Ta4N3 (I4/mmm), +1.6% axial strain in the [001] direction by r²SCAN => lowest q = 0 optical phonon frequency ν_opt (minus sign if imaginary) 37.81 1/cm
Mg3BN3 (P4/mmm) by PBEsol => lowest q = 0 optical phonon frequency ν_opt (minus sign if imaginary) 144.9 1/cm